## MnErO3 [Pnma, no. 62]
TASK results
magnetic moment per atom: 1.39 μB/atom

## Cu5Au6(001) surface [Immm, no. 71], 5.9 Å thick layer
DFT-r2SCAN results
computed energy gap: 0.00 eV

## Ti5As3 [P63/mcm, no. 193], neutral As vacancy, 32-atom cell, Ti-rich growth conditions
DFT-PBEsol results
defect formation energy: 1.27 eV

## Mo4Al3 [I4/mmm], Fe substituting for Mo (next to 6 Al and 8 Mo), 1 in 20
r2SCAN+rVV10 results
near-Fermi-level density of states (DOS, window half-width ≈ 0.4 eV): 0.526 states/eV per atom